formula & symmetry & case & functional & remark & result \\
\hline
Si (elemental silicon) & - & Se$_{\mathrm{Si}}$–Bi$_{\mathrm{Si}}$, charge 0, spin 1/2, about C3v symmetry, nucleus: Se with 3 Si at 2.42 to 2.44 Å and 1 Bi at 3.16 Å, part of the defect, 2.42 Å from the atom with the most spin & DD-PBE0 on HSE06 geometries & probably depends on the cell's size & local spin population from Voronoi analysis 0.034 electrons \\
zircon-type ZrSiO$_4$ & - & Va$_{\mathrm{Si}}$–Va$_{\mathrm{O}}$, charge -3, spin 1/2, about Cs symmetry, nucleus: Zr with 7 O at 2.14 to 2.30 Å, with the most spin & DD-PBE0 on HSE06 geometries & - & local spin population from Voronoi analysis 0.517 electrons \\
hexagonal lanthanum sesquioxide & P$\bar{3}$m1, #164 & Va$_{\mathrm{La}}$–Hf$_{\mathrm{La}}$, charge -1, spin 1/2, about C1 symmetry, nucleus: La with 7 O at 2.38 to 2.79 Å, 2.57 Å from the atom with the most spin & DD-PBE0 on HSE06 geometries & this charge is never the stable one; not fully relaxed & local spin population from Voronoi analysis -0.003 electrons \\
alpha-aluminum(III) oxide & R$\bar{3}$c, #167 & Cu$_{\mathrm{i}}$–Ca$_{\mathrm{Al}}$, charge +2, spin 1, about C1 symmetry, nucleus: Cu with 6 O at 1.87 to 1.92 Å and 1 Al at 2.27 Å, part of the defect and with the most spin & DD-PBE0 on HSE06 geometries & - & local spin population from Voronoi analysis 1.046 electrons \\
4H-SiC & P63mc & Mg on Si's site next to O on C's site, 4H polytype, charge +1, spin 1/2, on the hexagonal site of C and the quasi-cubic site of Si, about C1 symmetry, nucleus: Si with 4 C at 1.85 to 1.89 Å, 1.85 Å from the atom with the most spin, the lower in isotropic coupling's size of 2 such & HSE06 & - & local spin population from Voronoi analysis -0.001 electrons; l = 0 projected spin population in the atom's PAW sphere -0.003 electrons; p-projected spin magnetization within the atom's PAW sphere -0.007 electrons; atomic d spin population ρ$_d$ (PAW sphere) 0.009 electrons \\
monoclinic zirconium(IV) oxide & - & Mg$_{\mathrm{Zr}}$–C$_{\mathrm{O}}$, charge +1, spin 1/2, on the O site with 3 Zr at a mean 2.09 Å, about C1 symmetry, nucleus: Mg with 4 O at 1.95 to 2.05 Å and 1 C at 2.10 Å, part of the defect, 2.1 Å from the atom with the most spin & PBEsol on HSE06 geometries & this charge is never the stable one & local spin population from Voronoi analysis 0.075 electrons \\
baddeleyite-type hafnium(IV) oxide & - & Ti$_{\mathrm{Hf}}$–C$_{\mathrm{O}}$, charge -1, spin 1/2, on the O site with 4 Hf at a mean 2.20 Å, about C1 symmetry, nucleus: Ti with 6 O at 1.93 to 2.36 Å and 1 C at 1.98 Å, part of the defect, 1.98 Å from the atom with the most spin & PBEsol on HSE06 geometries & this charge is never the stable one & local spin population from Voronoi analysis -0.011 electrons \\
GaP (gallium monophosphide) & - & Ti$_{\mathrm{Ga}}$, charge 0, spin 1/2, about D2 symmetry, nucleus: P with 4 Ga at 2.36 Å, 5.96 Å from the atom with the most spin, mean of 4 alike & HSE06 & - & local spin population from Voronoi analysis -0.002 electrons; p-projected spin magnetization within the atom's PAW sphere -0.001 electrons \\
zinc-blende Si$_{0.5}$Ge$_{0.5}$ & - & Va$_{\mathrm{Si}}$–Sn$_{\mathrm{Ge}}$, an ordered alloy, charge -1, spin 1/2, about Cs symmetry, nucleus: Si with 4 Ge at 2.39 to 2.40 Å, 7.14 Å from the atom with the most spin, mean of 2 alike & PBEsol on HSE06 geometries & sensitive to the k-mesh & local spin population from Voronoi analysis 0.012 electrons \\
wurtzite AlN & P63mc & Y on Al's site next to Zr on Al's site, charge -1, spin 1, about Cs symmetry, nucleus: Y with 5 N at 2.18 to 2.87 Å, part of the defect, 2.89 Å from the atom with the most spin & r2SCAN on HSE06 geometries & sensitive to the k-mesh & local spin population from Voronoi analysis 0.338 electrons \\
Ge (germanium) & - & Pt$_{\mathrm{Ge}}$, at the measured lattice, charge -1, spin 1/2, about Cs symmetry, nucleus: Ge with 1 Pt at 2.37 Å and 3 Ge at 2.40 to 2.49 Å, 2.37 Å from the atom with the most spin & DD-PBE0 on HSE06 geometries & sensitive to the k-mesh & local spin population from Voronoi analysis 0.006 electrons \\
wurtzite ZnO & P63mc & Ag on Zn's site next to N on O's site, charge 0, spin 1, about C1 symmetry, nucleus: Ag with 1 N at 2.02 Å and 3 O at 2.15 to 2.25 Å, part of the defect, 2.02 Å from the atom with the most spin & r2SCAN on HSE06 geometries & the ground state is unsure & local spin population from Voronoi analysis 0.429 electrons \\
GaAs (gallium monoarsenide) & - & H$_{\mathrm{i}}$–B$_{\mathrm{Ga}}$, charge 0, spin 1/2, about C3v symmetry, nucleus: Ga with 4 As at 2.43 to 2.45 Å, 2.43 Å from the atom with the most spin, mean of 3 alike & PBEsol on HSE06 geometries & - & local spin population from Voronoi analysis 0.012 electrons \\
ordered Hf$_{0.5}$Zr$_{0.5}$O$_2$ & Pc, #7 & Sr$_{\mathrm{Hf}}$–La$_{\mathrm{Zr}}$, polar orthorhombic phase, Hf and Zr in alternate (001) planes, charge 0, spin 1/2, about C1 symmetry, nucleus: La with 8 O at 2.20 to 2.91 Å, part of the defect, 4.7 Å from the atom with the most spin & r2SCAN on HSE06 geometries & the defect's images may have set the spin's place & local spin population from Voronoi analysis 0.007 electrons \\
β-trisilicon tetranitride & - & Ag$_{\mathrm{Si}}$, charge -1, spin 1, about Cs symmetry, nucleus: Si with 4 N at 1.69 to 1.74 Å, 3.19 Å from the atom with the most spin, mean of 2 alike & r2SCAN on HSE06 geometries & - & local spin population from Voronoi analysis 0.008 electrons \\
rutile titanium(IV) oxide & - & Ru$_{\mathrm{Ti}}$, charge +2, spin 1, about C2 symmetry, nucleus: Ru with 6 O at 1.80 to 2.07 Å, part of the defect and with the most spin & DD-PBE0 on HSE06 geometries & - & local spin population from Voronoi analysis 1.299 electrons \\
diamond (carbon) & - & Va$_{\mathrm{C}}$–Al$_{\mathrm{C}}$, charge -2, spin 1/2, about C2h symmetry, nucleus: C with 3 C at 1.50 to 1.52 Å and 1 Al at 2.02 Å, with the most spin, mean of 4 alike & r2SCAN on HSE06 geometries & - & local spin population from Voronoi analysis 0.174 electrons \\
hafnon (hafnium(IV) silicate) & - & H$_{\mathrm{i}}$–P$_{\mathrm{Si}}$, charge -1, spin 1/2, about C1 symmetry, nucleus: O with 1 P at 1.73 Å and 2 Hf at 2.09 to 2.12 Å, 1.73 Å from the atom with the most spin & r2SCAN on HSE06 geometries & this charge is never the stable one & local spin population from Voronoi analysis 0.088 electrons \\
cubic yttrium sesquioxide & - & Va$_{\mathrm{Y}}$–Si$_{\mathrm{Y}}$, charge -1, spin 1/2, on the Y site with 6 O at a mean 2.28 Å and the Y site with 6 O at a mean 2.28 Å, about C1 symmetry, nucleus: Si with 4 O at 1.65 to 1.69 Å, part of the defect, 3.04 Å from the atom with the most spin & r2SCAN on HSE06 geometries & this charge is never the stable one & local spin population from Voronoi analysis -0.003 electrons \\
Si2N2O & Cmc21 & Ni on Si's site, charge -2, spin 1, about C1 symmetry, nucleus: Ni with 1 O at 1.88 Å and 3 N at 1.93 to 1.96 Å, part of the defect and with the most spin & DD-PBE0 on HSE06 geometries & - & local spin population from Voronoi analysis 1.768 electrons \\
rutile SnO2 & P42/mnm & Ga on Sn's site next to Ga on Sn's site, charge -1, spin 1/2, about Cs symmetry, nucleus: Sn with 6 O at 2.05 to 2.09 Å, 3.76 Å from the atom with the most spin & HSE06 & - & local spin population from Voronoi analysis 0.000 electrons \\